Computed values

Within HSE06-D3(BJ) on r2SCAN+rVV10 geometries, monolayer H-MoTe2 on a polar monolayer of α-In2Se3 (2×2 on √3×√3 cells, rotated by 30°, the polar layer strained to fit, the polar layer's dipole towards H-MoTe2, which lies on its fourfold side) (remark: not checked against measurements) is found to have a voltage of the top-side vacuum with respect to the bottom-side vacuum of 1.406 V.

Within RPBE//r2SCAN+rVV10, the etch step (*Ge)2GeCl2 → the surface without it + GeCl2(g) (GeCl2 leaving; once the site has reacted with 1 HCl) on germanium (100) surface in the 2×1 reconstruction with one hydrogen atom at each end of every dimer (supercell cross-section 1.28 nm²) (remark: r2SCAN+rVV10 missed its lab check on barriers; the saddle may be that of another motion) is found to have an activation energy of 0.95 eV, a backward activation energy Ea,b (adsorbed products as reference) of -0.16 eV and a maximum energy increase from any state to any later state along the reaction path, counting desorption of 1.11 eV.

Within r2SCAN+rVV10//rev-vdW-DF2, CHCHCH adsorbed on Rh(100) (remark: the same calculation in rev-vdW-DF2 missed its lab check) is found to have an E_f (vs. CH4(g), H2(g)) of 2.35 eV.

A nearest-neighbor In_{Ga}–Mg_{Ga} pair in β-Ga2O3 (charge +1, spin 1, on the Ga site with 6 O at a mean 2.00 Å and the Ga site with 6 O at a mean 2.00 Å, about C1 symmetry) was studied in PBEsol on HSE06 geometries, where its spin population summed over all Ga atoms equals -0.03 electrons, its spin population summed over all In atoms equals 0.00 electrons, its spin population summed over all Mg atoms equals -0.01 electrons and its spin population summed over all O atoms equals 2.03 electrons.

interstitial C near the interface of Al2O3 on 4H-SiC(0001) (3.1 Å into the amorphous Al2O3 from interface 1, the Si face, (0001), of 4H-SiC against Al2O3, bonded to 1 Al + 2 O at charge +2, bonded to 4 Al at charge -4, Fermi level at the VBM of 4H-SiC, against graphite) was studied in HISS (remark: one site in one model; includes a wider rearrangement of the stack; the defect moves or rebonds away from this site; its depth differs with its charge; not checked against measurements), where its E_f (q = -3) equals 10.14 eV.

Within DFT (r2SCAN), an additional silver atom in the amorphous Si3N4 matrix (in charge state +1, mean value across supercells) (remark: a learned potential made the glass; the guest binds to a flaw of the glass in some cells) is found to have an Ag Bader charge, initial configuration of migration of 0.54 e, a total spin magnetic moment at the initial NEB endpoint of 0.0 μB, an Ag nearest-neighbor distance before migration of 2.24 Å and a strain energy of the glass in the initial state of migration of 0.38 eV.

Within r2SCAN ΔSCF on r2SCAN+rVV10 geometries, a C atom (in C4H11N; bonded to 3 C and N) of reacted tBuNH2 (bonded to the surface, from which Cl came loose) on Si(100)-(2×1) with two Cl atoms per dimer, one at each end (adsorption density 0.85 nm⁻²) (remark: other products may be lower) is found to have a C 1s BE (vs. E_vac of the adsorbate-free surface, one-point calibration to experiment) of 292.08 eV.

Within r2SCAN on r2SCAN+rVV10 geometries, an N atom (bonded to 2 C and Si) of intact adsorbed SiH2(NEt2)2 on clean (010) face of orthorhombic NiSi (Pnma, shortest axis b) (adsorption density 0.44 nm⁻²) (remark: the thin slab distorts; the surface is metastable, as it has a lower form) is found to have a Bader charge on N in the ground state of -1.58 e, a QTAIM charge of N in the presence of the core hole, including the hole's charge of -1.34 e and a gain in QTAIM electron population of the adsorbate due to the core hole (exaggerates the charge transfer) of 0.51.

Within transition-state theory on r2SCAN+rVV10, the reaction PHC(CH3)3* → PH* + H* + CH2C(CH3)2(g) (β-hydride elimination; the group's β H atom goes to a surface As atom that is three or more bonds from its site) at two bonded surface atoms (Ga-PHC(CH3)3 and As-H) on otherwise uncovered (110) surface of GaAs (periodic surface cell, 1.35 nm²) (remark: not checked against measurements; a higher saddle may lie on the way) is found to have a decadic logarithm of the kinetic constant for passing over the barrier, k in s⁻¹, at 400 °C of -4.6, a decadic logarithm of the kinetic constant for passing over the barrier, k in s⁻¹, at 550 °C of -1.3 and a decadic logarithm of the kinetic constant for passing over the barrier, k in s⁻¹, at 700 °C of 1.0.

Within binary-encounter-Bethe (BEB) theory on G0W0 levels//ωB97X-D3(BJ), gaseous YEtCl2 (name: dichloro(ethyl)yttrium) (remark: not checked against measurements) is found to have an electron-impact total ionization cross section (TICS) at 10 eV of 0.158 Å², an electron-impact total ionization cross section (TICS) at 12 eV of 0.773 Å², an electron-impact total ionization cross section (TICS) at 15 eV of 3.38 Å², an electron-impact total ionization cross section (TICS) at 20 eV of 7.60 Å², an electron-impact total ionization cross section (TICS) at 30 eV of 13.0 Å² and an electron-impact total ionization cross section (TICS) at 50 eV of 17.1 Å².

Diffusion of interstitial Fe in W2N [I4_1/amd, No. 141] was studied in DFT (r2SCAN) (remark: not checked against measurements; the host's order may not be its lowest; the ideal crystal is unstable in this method; a lower, disordered structure isn't counted), where its migration barrier in all three dimensions equals 1.48 eV and its solution energy at the highest saddle point, relative to bulk Fe equals 6.11 eV.

Within BEEF-vdW on rescaled rev-vdW-DF2 geometries, one magnesium atom incorporated substitutionally on the titanium sublattice 1.3 Å beneath the C49-TiSi2(021) surface terminated by silicon (a < c < b, off-site Mg after relaxation) (remark: the same calculation in rev-vdW-DF2 missed its lab check on pure metals; the real surface would probably be partly covered by its own adatoms) is found to have a substitution energy of Mg for Ti relative to bulk Mg and bulk Ti of 1.85 eV and a seg. energy (ref. like site at depth 4.5 Å, negative favors this site) of -1.08 eV.

Within hybrid DFT (HSE06), the Au_{Al} defect in Al7BN8 [Cm, No. 8] (ordered compound, not a random alloy, Wyckoff site 4b, 4 × N at d_avg = 1.90 Å) (remark: a charge may not be stable) is found to have a zero-phonon line energy E_ZPL for capture of an electron by the defect with charge -1 of 2.67 eV, a Franck–Condon shift for electron capture at charge -1 of 0.78 eV, an average phonon energy ⟨ħω⟩ for electron trapping at a defect of charge -1 of 76 meV, a lower-bound Huang-Rhys factor for capture of an electron by the defect with charge -1 of 10.2, a classical barrier height Eb for radiationless electron capture at defect charge -1 of 1.15 eV and a peak photon energy emitted if electron capture by the -1 charge state is radiative of 1.89 eV.

a single Mg adatom at a B step (with a triangular microfacet) of Al(111) was studied in DFT-PBEsol, where its E(step foot) − E(terrace) equals -0.647 eV.

Within DFT (r2SCAN), an O atom (bonded to 2 In and 2 Ga; 3.98 Å from the defect) at two interstitial H from a split H2 (charge 0; as one H on metal and a hydroxyl; the metals nearest to either H are In at 1.8 Å, In at 2.6 Å, In at 2.6 Å, In at 2.6 Å and In at 2.7 Å) in In-Ga-Zn oxide (amorphous, 4:1:1 metal atomic ratio) (remark: such values missed their lab check; a learned potential made the glass) is found to have a ¹⁷O quadrupole coupling constant (C_Q) of 2.90 MHz and an electric-field-gradient (EFG) asymmetry η of 0.61.

wurtzite AlN with 16.7% Ca and 16.7% Zr on the cation sublattice ((0001) thin film, +3% epitaxial strain, one Al32Ca8Zr8N48 SQS supercell, lowest unconstrained path found for ferroelectric switching of 48 f.u.) was studied in HSE06 on r2SCAN+rVV10 geometries, where its calculated band gap Eg (at the transition state) equals 2.90 eV.

Within DFT (r2SCAN), an O atom (bonded to 1 In and 2 Ga; to 2 In and 1 Ga without the defect; 2.90 Å from the defect) at an O vacancy holding one H (charge -1; as H on metal; the missing O was bonded to 3 In; nearest metals In at 1.8 Å, In at 2.3 Å, In at 2.5 Å, Zn at 2.9 Å and Ga at 3.0 Å) in In-Ga-Zn oxide (amorphous, 2:3:1 metal atomic ratio) (remark: such values missed their lab check; a learned potential made the glass; metals trap two of the electrons, and in HSE06 such forms are almost never as stable as charge +1) is found to have a ¹⁷O quadrupole coupling constant (C_Q) of 5.43 MHz and an electric-field-gradient (EFG) asymmetry η of 0.38.

atomic Cl adsorbed on Ni-terminated δ-Ni2Si(100) (axes b < a < c) precovered with 11.5 H per nm² (1.05 nm² cell) was studied in rev-vdW-DF2 (remark: this method missed its lab check on clean surfaces; the layer rearranges into a higher form than its reference, and a lower one may exist), where its adsorption energy E_ads (negative = bound) equals -3.04 eV and its coverage-induced change in adsorption energy from the clean surface (positive if weaker) equals 0.52 eV.

Within r2SCAN+rVV10//rev-vdW-DF2, solid Cr(C9H21OSi)4 (C9H21OSi has SMILES CC(C)(C)[Si](C)([O-])C(C)(C)C) (molecular crystal, space group C2/c, 2 formula units per primitive cell, an ordered model of a disordered crystal) (remark: the same calculation in rev-vdW-DF2 missed its lab check on differences between like compounds) is found to have a vibrationless sublimation energy Δ_subE at 0 K of 192.4 kJ/mol and a sublimation enthalpy at 298 K, estimated as the static lattice energy magnitude minus 2RT of 187.4 kJ/mol.

A periodically ordered alloy containing 1 Al_Ga per 8 Ga lattice sites in GaN [P6_3mc, No. 186] (hexagonal wurtzite, P3m1-symmetric Ga7AlN8 cell with no net charge, stretched along [0001], free of lateral and shear stress) was studied in DFT (r2SCAN), where its length of the most stretched Ga–N bond at 0% tensile strain equals 1.960 Å, its length of the most stretched Ga–N bond at 1% tensile strain equals 1.971 Å, its length of the most stretched Ga–N bond at 2.5% tensile strain equals 1.989 Å, its length of the most stretched Ga–N bond at 5% tensile strain equals 2.024 Å, its length of the most stretched Ga–N bond at 7.5% tensile strain equals 2.070 Å and its length of the most stretched Ga–N bond at 10% tensile strain equals 2.124 Å.

Within DFT (r2SCAN), the Ti_{i} defect in α-quartz GeO2 (at the global minimum of its migration energy profile) (remark: not checked against measurements) is found to have a lowest of the three principal elastic dipole components, charge +2, Fermi level pinned to the VBM (positive = lattice dilation) of 1.4 eV, an intermediate principal component of the defect elastic dipole in charge state +2, Fermi energy at the valence-band maximum, positive for a defect that expands the host of 5.0 eV and a most positive principal value of the elastic dipole tensor for charge state +2, Fermi level pinned at the VBM (positive for an expansive defect) of 9.0 eV.

CNH2 adsorbed on the ZrAl3(110) surface, D0₂₃ structure, Al-terminated was studied in RPBE//rev-vdW-DF2 (remark: the same calculation in rev-vdW-DF2 missed its lab check), where its formation energy taking CH4(g), NH3(g) and H2(g) as reference states equals 2.18 eV.

An O atom (bonded to 1 Ga and 3 Zn; 2.65 Å from the defect) at an O vacancy holding one H (charge +1; as H on metal; the missing O was bonded to 1 Ga and 3 Zn; nearest metals Ga at 1.9 Å, Zn at 2.0 Å, Zn at 2.5 Å, Zn at 2.6 Å and Zn at 3.5 Å) in a-GaZnO (Ga:Zn = 1:2) was studied in HSE06 on r2SCAN geometries (remark: such values missed their lab check; a learned potential made the glass), where its ¹⁷O quadrupole coupling constant (C_Q) equals 1.83 MHz.

An In atom (with a share of the trapped electrons; neighbours O at 2.16, 2.16, 2.29 and 2.34 Å; nearest metal In at 3.08 Å; 2.77 Å from the defect) at interstitial H (charge -1; as a hydroxyl; nearest metals Zn at 2.3 Å, In at 2.5 Å, In at 2.7 Å, In at 2.8 Å and In at 2.9 Å) in a-InZnO (In:Zn = 2:1) was studied in DFT (r2SCAN) (remark: such values missed their lab check, which had only other elements; a learned potential made the glass; it may ionize in a larger cell; metals trap two of the electrons, and in HSE06 such forms are almost never as stable as charge +1; the sign means little, as η is near 1), where its ¹¹⁵In quadrupole coupling C_Q (eQV_zz/h) equals 219 MHz and its electric-field-gradient (EFG) asymmetry η equals 0.81.